DFT results

1. monatomic hydrogen adsorbed on the Si-terminated (112) facet of tetragonal-phase WSi2 after adsorption of 5.6 iodine atoms per square nanometer, cell cross-section 1.24 nm^2: rev-vdW-DF2 (remark: the surface itself rearranges; the layer has a lower arrangement that the search missed; may include a further rebuilding of the surface) shortest H-W distance (adsorbate H, surface W) 1.74 Å